DFT results

According to r2SCAN, Zr4C3P (space group Pm-3m, no. 221) has a density of electronic states g(E) within roughly 0.4 eV on either side of the Fermi level of 0.213 states/eV per atom, a shear modulus (VRH average) of 144.7 GPa, a Hill-averaged Young's modulus of 349.4 GPa, a max. Γ phonon freq. (computed cell) of 495.7 cm^-1, a mixing energy relative to ZrC and ZrP in the Fm-3m structure of 200.6 meV/atom and a ν_VRH of 0.207.

According to r2SCAN+rVV10, Sn2SeS3 (space group C2, no. 5) (remark: doubtful: it relaxed to a cell whose proportions differ from the given one's by over 8%) has an enthalpy of formation of -0.46 eV per atom.

According to PBEsol, NbVMo2 (space group P4/mmm, no. 123) has a Debye characteristic temperature from elastic data of 408.9 K.

According to HSEsol, NaLaHgBr6 (space group P312) (at 1 GPa) (remark: without LO-TO splitting) has a highest phonon wavenumber at q = 0 (without LO–TO splitting) of 170 cm^-1.

According to PBEsol, ZrPbO4 (space group Cmmm, no. 65) (remark: doubtful) has an ε(0) of 24.3.

According to HSE06, In3AlAs3P (space group Pmm2, no. 25) has a calculated E_gap of 1.03 eV.

At the r2SCAN level, Cs4Ag2CuAuTe4 (space group Imm2) shows a bulk modulus B_0 of 28 GPa.

At the MACE-MPA-0 (machine-learned potential) level, Pd2AuCu (space group P4/mmm, no. 123) shows an enthalpy of formation of -0.10 eV per atom.

According to PBEsol, K2Tl3InBr6 (space group C2, no. 5) (+1% isotropic strain within the (001) plane) has a min. optical phonon freq. at Γ (imag. as negative) of 24.51 cm^-1, an orientationally averaged electronic relative permittivity ε_r,∞ of 4.409 and a n_avg (long-wavelength limit, mean over directions) of 2.100.

According to r2SCAN, Y3Al2InN6 (space group C2/m, no. 12) has a m_e* of 0.47 m_e.

According to r2SCAN, Ti3Si4C7 (space group R3m, no. 160) has a unit-cell parameter a of 3.165 Å, a unit-cell parameter c of 55.63 Å, a calculated density of 3.510 g/cm³ and an average nearest-neighbour interatomic distance of 1.927 Å.

At the PBEsol level, B2PAs (space group I-42d, no. 122) shows an enthalpy of formation of -0.23 eV per atom.

According to LDA, VB3 (space group R-3m, no. 166) has an enthalpy of formation of -0.41 eV per atom.

According to PBEsol, CaEr2S3 (space group P-3m1, no. 164) has a cell volume per atom of 21.1 Å^3/atom.

At the HSE12 level, HfAuZn2 (space group F-43m) shows a calculated E_gap of 0.00 eV.

At the AM05 level, Pb2ZnSSe2 (space group Imm2, no. 44) shows a Debye characteristic temperature from elastic data of 168.1 K.

According to PBEsol, Ti2NbRhAl4 (space group Pmmm, no. 47) has a min. optical phonon freq. at Γ (imag. as negative) of 101.2 cm^-1.

According to HSE06, Sc3Hf2AlRh6 (space group Immm, no. 71) has a density of electronic states g(E) within roughly 0.4 eV on either side of the Fermi level of 0.431 states/eV per atom and a max. Γ phonon freq. (computed cell) of 290.7 cm^-1.

At the PBEsol level, Cu5Sn (space group R32, no. 155) shows a cell volume per atom of 13.0 Å^3/atom.

According to HSE06, β-Al2TiO5 (space group Cmcm) (-1.2% uniaxial strain along [010]) has a calculated E_gap of 4.74 eV.

At the HSE06 level, Be4SeS3 (space group Amm2) shows an average distance between Se and its 4 nearest neighbours of 2.199 Å.

According to PET-OMAD-S+D3(BJ) (machine-learned potential), Sc2In2GaN5 (space group R3m, no. 160) has a bulk modulus B_0 of 203 GPa.

At the PBEsol level, Sc6AlN7 (space group Immm, no. 71) (+0.8% isotropic strain within the (001) plane) (remark: doubtful: the gap is so narrow that the bands may be crossed or inverted) shows a calculated E_g^dir of 0.409 eV.

At the r2SCAN+rVV10 level, Sn3Ge2S10 (space group P-3m1) shows a c13 of 11.17 GPa, a c33 of 28.90 GPa, a c44 of 9.51 GPa and a ν_VRH of 0.243.